Calculated properties

We ran rev-vdW-DF2//r2SCAN+rVV10 on the reaction Mo(PhEt)2 → C16H19Mo* + H* (by C-H scission; Mo(PhEt)2 = bis(ethylbenzene)molybdenum) at a full inhibitor layer of aniline (bound by aniline → C6H6N* + ½ H2; 2.7 per nm²), less one molecule per cell, on clean W(110) surface (simulation cell cross-section 1.48 nm²) (remark: not checked against measurements; a structure isn't fully relaxed) and found that its ETS relative to the separated reactants is -0.51 eV, its shift of the transition-state energy by the inhibitor, inhibited less uninhibited surface, each at its best site is 2.74 eV and its energy of the adsorbed products relative to the separated reactants is -1.45 eV.
We ran optB88-vdW//r2SCAN+rVV10 on the reaction Ru(tmm)(CO)3 → Ru(tmm)(CO)2* + CO* (Ru(tmm)(CO)3 = tricarbonyl(trimethylenemethane)ruthenium) at a full inhibitor layer of phenol (bound by phenol → C6H5O* + ½ H2; 2.5 per nm²), less one molecule per cell, on bare Ru(0001) (1.57 nm² cell) (remark: not checked against measurements) and found that its ETS relative to the separated reactants is -3.07 eV, its activation energy from the adsorbed state is 0.28 eV, its shift of the transition-state energy by the inhibitor, inhibited less uninhibited surface, each at its best site is 0.08 eV and its energy of the adsorbed products relative to the separated reactants is -3.19 eV.